1. rhenium cluster (n = 4) on a bare NiAl(110) substrate, lowest-energy structure lying parallel to the surface: r2SCAN+rVV10 min. d(Re–Re), intracluster 2.35 angstrom, distance to the nearest surface Ni atom 2.44 angstrom, net atomic charge summed over the cluster, Bader method -1.92 e, net Hirshfeld spin moment of the cluster 0.6 Bohr magnetons, cluster/support interaction energy with the isolated cluster kept at its adsorbed geometry (positive for attraction) 11.63 eV
2. a 6-atom Re cluster on monolayer 1T-PtSe2, lowest heaped or upright form: r2SCAN+rVV10 min. d(Re–Re), intracluster 2.41 angstrom, distance to the nearest surface Se atom 2.54 angstrom, net atomic charge summed over the cluster, Bader method 1.76 e, net Hirshfeld spin moment of the cluster 0.0 Bohr magnetons, cluster/support interaction energy with the isolated cluster kept at its adsorbed geometry (positive for attraction) 7.13 eV